Computed values

LAK on r2SCAN geometries run on amorphous In-Ga-O with In:Ga = 1:2, O atom (bonded to 1 In and 3 Ga; to 1 In and 2 Ga without the defect; 3.28 Å from the defect) at an O vacancy holding two H (charge +2; as one H on metal and a hydroxyl; the missing O was bonded to 2 In and 1 Ga; nearest metals Ga at 1.9 Å, In at 2.3 Å, In at 2.4 Å, In at 3.4 Å and Ga at 3.5 Å) (remark: such values missed their lab check; a learned potential made the glass; includes a lasting rearrangement of the glass) finished: nuclear quadrupole coupling constant C_Q of ¹⁷O = 3.92 MHz
DFT-r2SCAN run on amorphous In-Ga-O with In:Ga = 1:1, O atom (bonded to 2 In and 1 Ga; 2.83 Å from the defect) at an O vacancy holding one H (charge -1; as H on metal; the missing O was bonded to 1 In and 2 Ga; nearest metals Ga at 1.7 Å, In at 2.0 Å, Ga at 3.0 Å, Ga at 3.5 Å and Ga at 3.5 Å) (remark: such values missed their lab check; a learned potential made the glass; it may ionize in a larger cell; metals trap two of the electrons, and in HSE06 such forms are almost never as stable as charge +1; includes a lasting rearrangement of the glass) finished: nuclear quadrupole coupling constant C_Q of ¹⁷O = 5.82 MHz, quadrupolar asymmetry = 0.32
DFT-r2SCAN run on amorphous In-Ga oxide (In:Ga = 3:1), O atom (bonded to 3 In; 2.64 Å from the defect) at interstitial H (charge +1; as a hydroxyl; nearest metals Ga at 2.5 Å, In at 2.6 Å, In at 2.9 Å, In at 3.0 Å and In at 3.1 Å) (remark: such values missed their lab check; a learned potential made the glass) finished: nuclear quadrupole coupling constant C_Q of ¹⁷O = 6.44 MHz, quadrupolar asymmetry = 0.36
DFT-r2SCAN run on amorphous Ga-Zn-O with Ga:Zn = 1:2, O atom (bonded to 1 Ga and 3 Zn at 1.86 to 2.16 Å) (the lower in coupling of 2 such), melt-quench model no. 4, without defects (remark: such values missed their lab check; a learned potential made the glass) finished: nuclear quadrupole coupling constant C_Q of ¹⁷O = -3.49 MHz, quadrupolar asymmetry = 0.65
DFT-r2SCAN run on a-In–Ga–Zn–O with cation ratio In:Ga:Zn = 2:1:3, O atom (bonded to 3 In and 1 Zn at 2.00 to 2.59 Å), melt-quench model no. 6, without defects (remark: such values missed their lab check; a learned potential made the glass; the sign means little, as η is near 1) finished: nuclear quadrupole coupling constant C_Q of ¹⁷O = 2.98 MHz, quadrupolar asymmetry = 1
DFT-r2SCAN run on a-In–Ga–Zn–O with cation ratio In:Ga:Zn = 3:1:2, O atom (bonded to 2 In and 1 Zn; to 3 In and 1 Zn without the defect; 2.73 Å from the defect) at an O vacancy with one H 4.4 Å away (charge -1; as H on metal; the missing O was bonded to 3 In; the metals nearest to the vacant site are In at 1.5 Å, In at 2.2 Å, Ga at 2.5 Å, In at 2.7 Å and In at 3.5 Å) (remark: such values missed their lab check; a learned potential made the glass; it may ionize in a larger cell; metals trap two of the electrons, and in HSE06 such forms are almost never as stable as charge +1; includes a lasting rearrangement of the glass) finished: nuclear quadrupole coupling constant C_Q of ¹⁷O = 1.49 MHz, quadrupolar asymmetry = 0.47
DFT-r2SCAN run on a-In–Ga–Zn–O with cation ratio In:Ga:Zn = 3:2:1, O atom (bonded to 2 In and 2 Ga; 3.39 Å from the defect) at interstitial H (charge -1; as a hydroxyl; nearest metals Zn at 2.4 Å, Ga at 2.4 Å, Ga at 2.5 Å, Ga at 2.7 Å and In at 2.9 Å) (remark: such values missed their lab check; a learned potential made the glass; metals trap two of the electrons, and in HSE06 such forms are almost never as stable as charge +1; includes a lasting rearrangement of the glass) finished: nuclear quadrupole coupling constant C_Q of ¹⁷O = -3.01 MHz, quadrupolar asymmetry = 0.25
LAK on r2SCAN geometries run on a-In–Ga–Zn–O with cation ratio In:Ga:Zn = 5:1:3, O atom (bonded to 2 In and 2 Zn; 2.85 Å from the defect) at an O vacancy holding two H (charge +2; as one H on metal and a hydroxyl; the missing O was bonded to 2 In and 2 Zn; nearest metals In at 1.9 Å, Zn at 2.1 Å, Zn at 2.2 Å, In at 2.6 Å and Zn at 3.7 Å) (remark: such values missed their lab check; a learned potential made the glass) finished: nuclear quadrupole coupling constant C_Q of ¹⁷O = 3.65 MHz